RPBE//r2SCAN+rVV10 predicts that the etch reaction ZnCl2(s) + PEt3(g) → ZnCl2(PEt3)(g) of ZnCl2 (bulk) [Pna21] (remark: only r2SCAN+rVV10 has a lab check's verdict) has an overall reaction energy per atom removed of -0.35 eV.
r2SCAN+rVV10//rev-vdW-DF2 predicts that the elementary step (CH3)3CNH2* → CH3C(CH2)(CH3)NH2* + H* on Cl-covered Ir(111) with 6.8 preadsorbed Cl atoms per nm² (1.03 nm² cell) (remark: the same calculation in rev-vdW-DF2 missed its lab check on clean surfaces' barriers) has an intrinsic activation energy of the surface step, from the adsorbed reactant of 0.59 eV and a change in transition-state energy from the clean surface, with both energies relative to the gas of 0.25 eV.